Simulation summary

Task: estimate the r2SCAN+rVV10 result for the reaction Sr-O + H2O → Sr-OH + H-O of one molecule with one Sr-O bond in a-SrTiO3 (single typical site, bond length 2.59 Å, first shell of target Sr: 7 O, of leaving O: 1 Ti and 3 Sr, angles to the bond at O: 106°, 110°, 118°) (remark: a learned potential made the glass; other bonds change too).
Answer: zero-point correction to the energy of the molecule beside the bond before it reacts (relative to the free gas and the empty glass) 0.11 eV

Task: estimate the r2SCAN+rVV10 result for the reaction Si-CH3 + HCl → Si-Cl + CH4 of one molecule with one Si-CH3 bond in a-SiC:H with 42 at.% H (modeled as Si40C44H60) (at one 1.88 Å bond picked for a low transition state and as typical, with the attacked Si bonded to 4 C, and the leaving C to 3 H and 1 Si at angles of 106°, 108° and 120° to the bond) (remark: the glass is a bond-switching model).
Answer: zero-point correction to the energy of the molecule beside the bond before it reacts (relative to the free gas and the empty glass) 0.08 eV and zero-point correction to the reaction energy (from the free gas and the empty glass, with the by-product removed to the gas) 0.07 eV

Q: What does r2SCAN+rVV10 give for the reaction Ge-S + HF → Ge-F + H-S of one molecule with one Ge-S bond in a-GeS2 (for one 2.25 Å Ge–S bond chosen for its low-energy transition state, attacked Ge coordinated by 4 S, leaving S by 2 Ge, Ge–S–Ge angle 104°) (remark: a learned potential made the glass; other bonds change too; includes a lasting rearrangement of the glass)?
A: The zero-point correction to the energy of the molecule beside the bond before it reacts (relative to the free gas and the empty glass) is 0.04 eV and the zero-point correction to the reaction energy (from the free gas and the empty glass) is 0.03 eV.

Task: estimate the r2SCAN+rVV10 result for the reaction Si-C + NH3 → Si-NH2 + H-C of one molecule with one Si-C bond in hydrogenated amorphous silicon carbonitride (a-SiCN:H, 21 at.% H, Si46N32C26H28 cell) (one representative site, d(Si–C) = 1.9 Å, attacked Si bound to 2 N + 2 C, leaving C to 2 H + 2 Si, ∠Si–C–X = 107°, 110°, 112°) (remark: the glass is a bond-switching model; other bonds change too; this glass's gap and easiest reactions may be those of defects).
Answer: zero-point correction to the energy of the molecule beside the bond before it reacts (relative to the free gas and the empty glass) 0.19 eV